[r²SCAN] cubic SrCaRuH₆ in F4̄3m, no. 216: mass loss as H₂ in the first decomposition step = 1.29 %
[r²SCAN] monoclinic LiAlH₄ in P2/c, no. 13: mass loss as H₂ in the first decomposition step = 5.31 %
[r²SCAN] orthorhombic NaCoH₄ in Imma, no. 74: mass loss as H₂ in the first decomposition step = 2.35 %
[r²SCAN] orthorhombic Na₄LiH₅ in Immm, no. 71: mass loss as H₂ in the first decomposition step = 3.88 %
[r²SCAN] rhombohedral Sc₃MgH₆ in R3̄m, no. 166: mass loss as H₂ in the first decomposition step = 0.30 %
[r²SCAN] MgNiH4 in I4/mcm: mass loss as H₂ in the first decomposition step = 0.77 %